First-principles data

Calculations on Co3PtN (space group P-4m2) with PBEsol (remark: not the ground state) yield a density of states within about 0.4 eV of the Fermi energy of 1.648 states/eV per atom, a highest spin magnetic moment among all atomic sites of 1.057 μB, an orbital moment of the most magnetic element of 0.033 μB and a highest zone-center phonon frequency of the computed cell of 539.4 cm^-1.